Crystal  Case  Theory  Vacuum work function [eV]
ordered NiGe$_{0.5}$Si$_{0.5}$  (100)-oriented film, approx. thickness 9 Å, Pt instead of the outermost Ge  r2SCAN  5.08
zinc monoxide (ZnO)  (110)-oriented film, with a thickness of about 9 Å  PBEsol  5.18